Calculated properties

1. free-standing (111) slab of cubic (Fm-3m) ZrO2 with 4 cation layers, both faces clean, not allowed to lower its symmetry: LDA on r²SCAN+rVV10 geometries (remark: not checked against measurements; keeps its phase only while its symmetry is held) E_surf (mean of both faces) 1.27 J m⁻², energy measured from that of the bulk P21/c monoclinic structure 537.0 meV per cation, absolute difference in E_vac between the top and bottom surfaces 0.00 eV
2. freestanding Hf0.5Zr0.5O2 membrane with (110) faces and 8 cation layers, derived from the polar oIII polymorph (Pca2_1), c-axis polarization, alternating hafnium and zirconium planes, NH3 uptake of 3 per 37 Å² per side: one-shot HSE06 on r²SCAN+rVV10 orbitals and geometries (remark: not checked against measurements) E_surf (mean of both faces, relative to the crystal and free NH3 at 0 K) 0.32 J m⁻², E − E_ref (ref.: bulk monoclinic P21/c with isolated NH3 at 0 K) 158.4 meV per cation, total energy of the corresponding bulk phase relative to the bulk m-phase (P21/c) 66.7 meV per cation, reaction energy per NH3 taken up by the bare film (negative if exothermic) -0.975 eV